Calculated properties

Within DFT-PBEsol, cubic Al₂CuRu (Fm3̄m) is found to have a lowest optical phonon at the zone centre (negative if imaginary) of 155.6 cm⁻¹.